DFT results

Q: What does r²SCAN give for an extra Au atom in organosilicate glass (SiCOH) with CH2 as a quarter of its bridges (charge +1, mean over cells' lowest sites) (remark: this method missed its lab check; the glass is a bond-switching model)?
A: The nearest-neighbor distance of Au is 2.05 Å.

Q: What does PBE0-D3(BJ) on r2SCAN+rVV10 geometries give for the reaction Se-Se + H2 → Se-H + H-Se of one molecule with one Se-Se bond in amorphous As2Se3 (at one 2.37 Å bond picked for a low transition state, with the attacked Se bonded to 1 Se and 1 As, and the leaving Se to 1 Se and 1 As at an angle of 86° to the bond) (remark: the same calculation in r2SCAN+rVV10 missed its lab check on reaction energies; a learned potential made the glass)?
A: The reaction energy relative to the gas-phase molecule and the pristine glass (negative = exothermic) is -0.09 eV.